DFT results

r2SCAN run on Ti2NbGa2 (space group P4/mbm) finished: size of the Nb NMR quadrupolar coupling C_Q = 35.6 MHz, highest NQR transition frequency for Nb = 5.94 MHz, zz component of the Ga electric-field-gradient tensor in its principal axis system = 4.96 ×10²¹ V/m², quadrupole asymmetry parameter for gallium = 0.95, size of the Ga NMR quadrupolar coupling C_Q = 20.5 MHz, highest NQR transition frequency for Ga = 11.7 MHz
r2SCAN run on NaLi₂BeF₆ (space group C2/c) finished: size of the Li NMR quadrupolar coupling C_Q = 0.102 MHz, highest NQR transition frequency for Li = 0.055 MHz, zz component of the Be electric-field-gradient tensor in its principal axis system = -0.12 ×10²¹ V/m², quadrupole asymmetry parameter for beryllium = 0.41, size of the Be NMR quadrupolar coupling C_Q = 0.153 MHz, highest NQR transition frequency for Be = 0.079 MHz